Simulation summary

compound & case & functional & remark & average initial-state C 1s core-level shift (CLS, binding-energy scale) from pristine bulk for 3 atoms in the shell 2.2 Å from the defect center, lower in value of the shell's 2 environments [eV] & initial-state C 1s core-level binding energy shift relative to the pristine crystal, averaged over 3 atoms at 2.2 Å from the defect center (higher value of 2 inequivalent site types at that distance) [eV] \\
\hline
4H-silicon carbide & iridium interstitial, 4H polytype, charge +3 & r2SCAN & such values missed their lab check & 2.24 & 2.47 \\